First-principles data

rhombohedral Zn3Hg4Se2Te5 [R3m, no. 160], biaxially strained by +1.6% in the (11-20) plane by Stillinger-Weber (force field) -> lowest optical phonon at the zone centre (negative if imaginary) 19.25 cm⁻¹
orthorhombic ordered GaP0.8As0.2 [Imm2, no. 44] by GFN1-xTB (tight binding) -> lowest optical phonon at the zone centre (negative if imaginary) 63.70 cm⁻¹
rhombohedral TaS2 [R-3m, no. 166], biaxially strained by -0.8% in the (0001) plane by HSE06+D3(BJ) -> lowest optical phonon at the zone centre (negative if imaginary) 243.5 cm⁻¹
Cd3IrAu2 [P4/mmm] by DFT-r2SCAN -> lowest optical phonon at the zone centre (negative if imaginary) 47.41 cm⁻¹